| compound | space group | system | method | remark | quadrupole coupling eQVzz/h of ⁶⁹Ga [MHz] |
|---|---|---|---|---|---|
| wurtzite GaN | P63mc | Mn on Ga's site next to Sc on Ga's site, charge +1, spin 3/2, about Cs symmetry, nucleus: Ga with 4 N at 1.93 to 1.98 Å, 3.25 Å from the atom with the most spin, mean of 2 alike | r2SCAN on HSE06 geometries | the sign means little, as η is near 1 | 8.50 |